{"formula": "NiAl7", "sg": "#12", "case": "neutral N in an interstitial position (N_{i}), 32-atom cell, from the pure elements", "xc": "DFT-LDA", "remark": "doubtful: it includes the strain energy of another functional's geometry", "E_f [eV]": -0.92}
{"formula": "MgPbO2", "sg": "#129", "case": "neutral Mg-on-Pb antisite (Mg_{Pb}), 32-atom cell, from the pure elements", "xc": "revPBE", "remark": "doubtful: it includes the strain energy of another functional's geometry", "E_f [eV]": -2.23}
{"formula": "TiPdGe", "sg": "P31m", "case": "neutral Pd-on-Ge antisite (next to 6 Pd and 3 Ti), 27-atom cell, from the pure elements", "xc": "GGA-PBE", "remark": "doubtful: it includes the strain energy of another functional's geometry", "E_f [eV]": 1.35}
{"formula": "GaAl2BN4", "sg": "#39", "case": "neutral vacancy on the Ga sublattice (V_{Ga}), 32-atom cell, from the pure elements", "xc": "GGA-PBE", "E_f [eV]": 5.95}
{"formula": "hafnon (hafnium silicate)", "case": "neutral vacancy on the Si sublattice (V_{Si}), 36-atom cell, from the pure elements", "xc": "PET-OMat-S (machine-learned potential)", "E_f [eV]": 14.59}
{"formula": "ZrTiO4", "sg": "P2/c", "case": "neutral O vacancy (next to 1 Ti and 2 Zr), 36-atom cell, from the pure elements", "xc": "GGA-PBEsol", "E_f [eV]": 5.99}
{"formula": "Laves phase CsBi2", "sg": "#227", "case": "neutral vacancy on the Bi sublattice (V_{Bi}), 24-atom cell, Cs-rich", "xc": "SevenNet-l3i5 (machine-learned potential)", "E_f [eV]": -0.07}
{"formula": "tetragonal silicon disulfide", "sg": "#122", "case": "neutral Si-on-S antisite (Si_{S}), 24-atom cell, Si-rich", "xc": "WC", "remark": "doubtful: it includes the strain energy of another functional's geometry", "E_f [eV]": 2.44}
{"formula": "Ge9Si5", "sg": "#8", "case": "neutral Ge-on-Si antisite (Ge_{Si}) (site 2 of 5), 42-atom cell, Ge-rich", "xc": "r²SCAN", "remark": "doubtful: it includes the strain energy of another functional's geometry", "E_f [eV]": 0.04}
{"formula": "rock-salt indium nitride", "sg": "#225", "case": "neutral H in an interstitial position (H_{i}), 32-atom cell, In-rich", "xc": "PW91", "remark": "doubtful: it includes the strain energy of another functional's geometry", "E_f [eV]": 1.34}
{"formula": "Ga3PAs2", "sg": "P3m1", "case": "neutral As vacancy (site 2 of 2), 24-atom cell, from the pure elements", "xc": "WC", "remark": "doubtful: it includes the strain energy of another functional's geometry", "E_f [eV]": 3.08}
{"formula": "TiS2 (titanium disulfide)", "sg": "#164", "case": "neutral H in an interstitial position (H_{i}), 27-atom cell, S-rich", "xc": "PBE+D3(BJ)", "E_f [eV]": 0.25}
{"formula": "Co3NiSi8", "sg": "#65", "case": "neutral Ni-on-Co antisite (Ni_{Co}) (site 2 of 2), 24-atom cell, from the pure elements", "xc": "GGA-PBE", "remark": "doubtful: it includes the strain energy of another functional's geometry", "E_f [eV]": 0.20}
{"formula": "GeC3", "sg": "#115", "case": "neutral vacancy on the C sublattice (V_{C}) (next to 2 C), 32-atom cell, C-rich", "xc": "GGA-PBEsol", "E_f [eV]": -0.52}
{"formula": "Y3Sc5N8", "sg": "Pmm2", "case": "neutral N vacancy (site 1 of 6), 32-atom cell, from the pure elements", "xc": "PET-OMat-S (machine-learned potential)", "E_f [eV]": 3.37}
{"formula": "Ti3CN2", "sg": "C2/m", "case": "neutral C vacancy, 30-atom cell, from the pure elements", "xc": "GGA-PBEsol", "E_f [eV]": 0.81}
{"formula": "GaB2AsSb2", "sg": "#8", "case": "neutral B-on-Ga antisite (B_{Ga}), 30-atom cell, from the pure elements", "xc": "GGA-PBEsol", "E_f [eV]": 1.14}
{"formula": "TaNb2CN2", "sg": "#187", "case": "neutral vacancy on the Nb sublattice (V_{Nb}), under +1.5% of biaxial strain in the (0001) plane (on the ordered crystal's own axes), 24-atom cell, from the pure elements", "xc": "PET-OMat-S (machine-learned potential)", "E_f [eV]": 4.88}
{"formula": "Mo2S2SeTe", "sg": "P3m1", "case": "neutral Mo vacancy (site 4 of 4), 36-atom cell, from the pure elements", "xc": "optB86b-vdW", "remark": "doubtful: it includes the strain energy of another functional's geometry", "E_f [eV]": 5.26}
{"formula": "Al8As7Sb", "sg": "#6", "case": "neutral Sb-on-As antisite (Sb_{As}) (site 6 of 7), 32-atom cell, from the pure elements", "xc": "SevenNet-0 (machine-learned potential)", "E_f [eV]": 0.75}
{"formula": "K4SnTe4", "sg": "#215", "case": "neutral vacancy on the Sn sublattice (V_{Sn}), 36-atom cell, from the pure elements", "xc": "GGA-PBE", "remark": "doubtful: it includes the strain energy of another functional's geometry", "E_f [eV]": 3.08}
{"formula": "EuGe2-type CaSi2", "sg": "P-3m1", "case": "neutral C interstitial, 27-atom cell, Ca-rich", "xc": "GGA-PBE", "remark": "doubtful: it includes the strain energy of another functional's geometry", "E_f [eV]": 1.98}
{"formula": "1T'-molybdenum ditelluride", "case": "neutral vacancy on the Te sublattice (V_{Te}) (site 1 of 4), 24-atom cell, Mo-rich", "xc": "PBE+D3(BJ)", "E_f [eV]": 2.72}
{"formula": "PbTe (lead telluride)", "sg": "#139", "case": "neutral vacancy on the Pb sublattice (V_{Pb}), under +1% of biaxial strain in the (001) plane, 32-atom cell, Pb-rich", "xc": "DFT-LDA", "remark": "doubtful", "E_f [eV]": 2.12}